formula	system	theory	remark	result
Co(0001), with a full layer of H in fcc hollows versus amorphous SiO2 with 4.1 OH per nm²	initial uptake of HfCl4 with no inhibitor, precursor gas at 10 Pa	transition-state theory on rev-vdW-DF2//r²SCAN+rVV10 (no better than guessing on published processes)	this method missed its lab check on sticking probabilities; first steps on ideal surfaces, not a film's selectivity; one patch of a glass that a learned potential made; the limits are for a further step that takes 1 s or no time; the slab has a lower form; this approach missed its lab check on selectivity; uptake on H-covered Co may be too high	lower limit of log10 of the uptake rate on H-covered Co over that on SiO2 (150 °C) -23.6; lower limit of log10 of the uptake rate on H-covered Co over that on SiO2 (250 °C) -21.9; lower limit of log10 of the uptake rate on H-covered Co over that on SiO2 (350 °C) -20.4; upper limit of log10 of the uptake rate on H-covered Co over that on SiO2 (150 °C) -11.5; upper limit of log10 of the uptake rate on H-covered Co over that on SiO2 (250 °C) -9.8; upper limit of log10 of the uptake rate on H-covered Co over that on SiO2 (350 °C) -8.3
one Hf atom on suspended single-layer 1T-PtS₂ with a closest-spaced pair of V_S, one per face	at the lowest-energy site	r²SCAN+rVV10	a lower state that displaces an atom of the sheet isn't counted; a site away from the opening is lower	atom–sheet distance, measured from the sheet's mid-plane 0.80 Å; QB(Hf) 2.12 e; μ_Hf (Hirshfeld) 0.00 Bohr magnetons; total magnetization 0 Bohr magnetons; nearest-neighbour Hf–S distance 2.45 Å; nearest-neighbour Hf–Pt distance 2.56 Å